1. Y8C3OSe3 (R-3m): r2SCAN absorption cross section per unit volume of a small sphere in water from 400 to 700 nm 15 μm²/μm³, absorption cross section per unit volume of a small sphere in water from 700 to 1350 nm 12 μm²/μm³
2. V5MoSb2 (P-4m2): r2SCAN NN V–V separation 2.45 angstrom, shortest V–Mo distance 2.48 angstrom, shortest V–Sb distance 2.73 angstrom
3. Zn3AsAt3 (Pm): HSE06 calculated min. direct gap 1.86 eV, calculated SOC-corrected band gap 1.14 eV, calculated minimum direct band gap with spin-orbit coupling 1.14 eV
4. Fe2RhCu (P4/mmm): HSE06 calculated band gap 0.0 eV